HfZr<sub>2</sub>TaS<sub>8</sub>, Zr-site Lu (Lu<sub>Zr</sub>) (site 1 of 2) in a sheet, 1 out of 4 by GGA-PBE → mean density of states in a window of roughly ±0.4 eV centred on E<sub>F</sub> 0.193 states/eV per atom
LaMnSi<sub>2</sub> [Cmcm, no. 63], (001) slab, film thickness 8.0 Å by r2SCAN+rVV10 → net magnetic moment μ 0.73 μB per atom
Li<sub>2</sub>AlGaO<sub>4</sub> [Pc, no. 7] by SevenNet-l3i5 (machine-learned potential) → polycrystalline shear modulus in the Voigt-Reuss-Hill approximation 49.64 GPa, Young's modulus E in the Hill approximation 125.3 GPa, highest Γ-point phonon frequency of the simulation cell 758.8 cm-1, LiGaO<sub>2</sub>–LiAlO<sub>2</sub> mixing energy (Pna21 endmembers as reference) 3.616 meV/atom, Poisson's ratio (Hill) 0.262, longitudinal sound speed in the polycrystalline material 6.779 km s⁻¹
wurtzite AlN [P6<sub>3</sub>mc, no. 186] by GGA-PBE → theoretical largest eigenvalue gap in the neighborhood of the Fermi level 4.439 eV, theoretical electronic gap between occupied and empty levels 4.439 eV; vs lab value: band gap 6.1 eV (direct)
LaSiGeTaO<sub>8</sub> [I-4m2, no. 119] by GGA-PBEsol → volume per atom 12.3 Å³/atom
SnSiGe<sub>2</sub> [R3m, no. 160], Sn-site In (In<sub>Sn</sub>), 1 out of 7 by PET-OMat-S (machine-learned potential) → ΔE<sub>sub</sub> 0.31 eV
WCoSi [Pnma, no. 62], (100) slab, film thickness 6.0 Å by GGA-PBE (remark: doubtful: it includes the strain energy of another functional's geometry) → γ<sub>surf</sub> 3.11 J/m^2
AlBCO [P3m1] by LDA (remark: doubtful) → harmonic mean of the directional hole effective masses 0.595 m_0
2H-WS<sub>2</sub> by r2SCAN+rVV10 → theoretical largest eigenvalue gap in the neighborhood of the Fermi level 1.095 eV, theoretical electronic gap between occupied and empty levels 1.095 eV; vs lab value: band gap 1.35 eV (2H, bulk)
Mg<sub>3</sub>H<sub>2</sub>Cl<sub>4</sub>, slab model of the (100) surface, ~7 Å thick, indexed on the ordered crystal's axes by HSE06@PBE → VBM depth below vacuum 8.28 eV
HfSnSSe<sub>3</sub> [P3m1, no. 156], neutral O interstitial (O<sub>i</sub>), supercell size: 24 atoms, reference: pure elements by PBE+D3(BJ) (remark: doubtful) → formation energy -1.59 eV
YSc<sub>3</sub>InN<sub>5</sub> [Imm2, no. 44], neutral missing Sc atom (V<sub>Sc</sub>) (site 3 of 3), 30-atom supercell by r²SCAN → theoretical largest eigenvalue gap in the neighborhood of the Fermi level 1.723 eV, theoretical electronic gap between occupied and empty levels 0.000 eV
Mn<sub>2</sub>P<sub>2</sub>Se<sub>5</sub>S, two-dimensional structure by SevenNet-l3i5 (machine-learned potential) (remark: not the ground state; doubtful: the cell and its end members may not have kept one structure) → mixing enthalpy ΔH<sub>mix</sub> with respect to MnPSe<sub>3</sub> and MnPS<sub>3</sub> in the same 2D structure 3.323 meV/atom
In<sub>4</sub>PSb<sub>3</sub> [P-4m2, no. 115], neutral antisite Sb on the In sublattice (Sb<sub>In</sub>) (next to 2 P and 2 Sb), supercell size: 32 atoms, reference: pure elements by GGA-PBEsol → formation energy 1.35 eV
InGaSb<sub>2</sub> [P1, no. 1], Sb-site Te (Te<sub>Sb</sub>) (next to 2 Ga and 2 In), 1 out of 18 by GGA-PBEsol → lattice constant a 6.341 angstrom, b-axis lattice constant 7.744 angstrom, c lattice constant 8.964 angstrom, doped-site bond distance d<sub>avg</sub>, averaged over the 4 nearest neighbours 2.844 angstrom, volume change per atom 0.902 %
cubic perovskite KMnF<sub>3</sub>, Mn-site Cu (Cu<sub>Mn</sub>), 25% Cu-doped by LDA+U (remark: not the ground state) → M<sub>tot</sub> per cell 14 μ_B, maximum local spin moment 4.564 μ_B